Calculated properties

Task: estimate the DFT-r2SCAN result for a neutral vacancy on the Pt sublattice (site 1 of 4) in Ti₂Pt₉Ge (No. 123) (24-atom cell, from the pure elements).
Answer: E_form 0.74 eV

Q: What does DFT-r2SCAN give for a neutral I antisite on the Br site in Rb₂TiBrI₅ (No. 107) (36-atom cell, from the pure elements)?
A: The E_form is 0.60 eV.

Q: What does PET-OMat-S (machine-learned potential) give for a neutral vacancy on the Si sublattice in HfMoSi (No. 62) (24-atom cell, from the pure elements)?
A: The E_form is 3.75 eV.

Task: estimate the AM05 result for a neutral Sn-on-Ir antisite in Sc3Ir2NiSn3 (P31m) (27-atom cell, from the pure elements) (remark: doubtful: it includes the strain energy of another functional's geometry).
Answer: E_form 1.40 eV

Task: estimate the DFT-HSE06 result for a neutral vacancy on the As sublattice (site 3 of 4) in Ga₃PAs₂ (No. 6) (24-atom cell, from the pure elements) (remark: doubtful: it includes the strain energy of another functional's geometry).
Answer: E_form 3.49 eV

Task: estimate the DFT-PBEsol result for a neutral vacancy on the Rb sublattice in Rb₂Se₅ (No. 12) (28-atom cell, Se-rich).
Answer: E_form 0.63 eV

Q: What does DFT (LDA) give for a neutral Pd antisite on the Cu site (next to 1 As, 5 Cu and 8 Pd) in Pd₄Cu₃As (No. 139) (32-atom cell, from the pure elements)?
A: The E_form is 0.12 eV.

Task: estimate the DFT-r2SCAN result for a neutral Ca-on-Ba antisite in BaCaZnS3 (Cmcm) (36-atom cell, from the pure elements).
Answer: E_form 0.93 eV

Task: estimate the DFT-PBEsol result for a neutral Ge antisite on the Si site in LaIrGe₂Si (No. 107) (25-atom cell, from the pure elements).
Answer: E_form 0.17 eV

Task: estimate the PET-MAD-S 1.6 (machine-learned potential) result for a neutral vacancy on the Ru sublattice in ZrRuAu₂ (No. 123) (32-atom cell, from the pure elements).
Answer: E_form 0.82 eV

Task: estimate the PET-OMAD-S (machine-learned potential) result for a neutral Ga antisite on the Sc site in ScRuGa (No. 189) (27-atom cell, from the pure elements).
Answer: E_form 1.46 eV

Task: estimate the DFT-r2SCAN result for a neutral In antisite on the Al site (site 2 of 3) in In₃GaAl₃P₇ (No. 8) (42-atom cell, from the pure elements).
Answer: E_form 0.65 eV

Q: What does BEEF-vdW give for a neutral I-on-Pb antisite in La2PbI2 (R-3m) (35-atom cell, from the pure elements) (remark: doubtful: it includes the strain energy of another functional's geometry)?
A: The E_form is -1.14 eV.

Task: estimate the DFT (LDA) result for a neutral Se antisite on the S site in NbMoSSe₃ (No. 25) (24-atom cell, from the pure elements) (remark: doubtful: it includes the strain energy of another functional's geometry).
Answer: E_form 0.67 eV

Q: What does PBEsol+D3 give for a neutral In vacancy (site 2 of 4) in CuIn5Se8 (C2) (28-atom cell, from the pure elements) (remark: doubtful: it includes the strain energy of another functional's geometry)?
A: The E_form is 3.36 eV.

Q: What does DFT-PBEsol give for a neutral vacancy on the Br sublattice (site 1 of 2) in CsSnFBr₂ (No. 2) (30-atom cell, from the pure elements) (remark: doubtful: it relaxed to a cell whose proportions differ from the given one's by over 8%)?
A: The E_form is 3.00 eV.

Task: estimate the DFT-HSE06 result for a neutral In antisite on the Mg site (9-fold site) in SrMg₅In₂ (No. 71) (24-atom cell, from the pure elements) (remark: doubtful: it includes the strain energy of another functional's geometry).
Answer: E_form -0.24 eV

Task: estimate the PET-MAD-S 1.6 (machine-learned potential) result for a neutral Ca antisite on the Pd site in Ca₆Pd₂Ge (No. 157) (27-atom cell, from the pure elements).
Answer: E_form 3.05 eV

Task: estimate the SevenNet-0 (machine-learned potential) result for a neutral Ti vacancy in TiIrGe (Pnma) (24-atom cell, from the pure elements).
Answer: E_form 1.88 eV

Q: What does r2SCAN+D3(BJ)-ATM give for a neutral vacancy on the S sublattice (site 2 of 2) in Y₈SiSe₃S₄ (No. 166) (32-atom cell, from the pure elements)?
A: The E_form is 5.10 eV.

Task: estimate the DFT-HSE06 result for a neutral vacancy on the La sublattice (site 2 of 2) in La₆CuSe₅ (No. 12) (36-atom cell, from the pure elements) (remark: doubtful: it includes the strain energy of another functional's geometry).
Answer: E_form 2.66 eV

Task: estimate the TM result for a neutral vacancy on the Hg sublattice (site 4 of 7) in ordered Cd₀.₁₂₅Hg₀.₈₇₅S₀.₃₇₅Te₀.₆₂₅ (No. 1) (32-atom cell, from the pure elements) (remark: doubtful: it includes the strain energy of another functional's geometry).
Answer: E_form 1.49 eV

Q: What does PET-OMAD-S (machine-learned potential) give for a neutral vacancy on the Ta sublattice (site 1 of 5) in Ta₅C₂N₃ (No. 8) (30-atom cell, from the pure elements)?
A: The E_form is 4.67 eV.

Q: What does PET-MAD-S 1.6 (machine-learned potential) give for a neutral Nb vacancy (site 1 of 2) in TaNbC2 (P-1) (32-atom cell, from the pure elements)?
A: The E_form is 4.09 eV.

Q: What does DFT-PBEsol give for a neutral vacancy on the Ga sublattice in WGa₄ (No. 229) (40-atom cell, W-rich)?
A: The E_form is 3.60 eV.

Task: estimate the DFT (LDA) result for a neutral Mg interstitial in SrMgPd5P2 (P4/mmm) (36-atom cell, from the pure elements) (remark: doubtful: it includes the strain energy of another functional's geometry).
Answer: E_form 1.84 eV

Q: What does DFT-PBEsol give for a neutral H interstitial in BaSbAs2 (C2/m) (32-atom cell, from the pure elements)?
A: The E_form is 0.71 eV.

Q: What does rVV10 give for a neutral Ge-on-Se antisite (site 2 of 4) in Sc2GeSe4 (R3m) (28-atom cell, from the pure elements)?
A: The E_form is 3.71 eV.

Q: What does DFT-PBEsol give for a neutral vacancy on the Pd sublattice (6-fold site) in Ca₃Pd₇Ag₂ (No. 12) (36-atom cell, from the pure elements) (remark: doubtful: it relaxed to a cell whose proportions differ from the given one's by over 8%)?
A: The E_form is 1.70 eV.

Task: estimate the DFT (LDA) result for a neutral Zn antisite on the Zr site in ZrMoZn₄ (No. 216) (24-atom cell, from the pure elements) (remark: doubtful: it includes the strain energy of another functional's geometry).
Answer: E_form 3.10 eV

Task: estimate the DFT-r2SCAN result for a neutral vacancy on the Hf sublattice (next to 3 Ge and 10 Hf) in Hf₃Ge (No. 1) (32-atom cell, Hf-rich).
Answer: E_form 3.12 eV

Task: estimate the DFT (LDA) result for a neutral vacancy on the Ag sublattice in AgGaBr₂I₂ (No. 1) (30-atom cell, from the pure elements) (remark: doubtful).
Answer: E_form 0.72 eV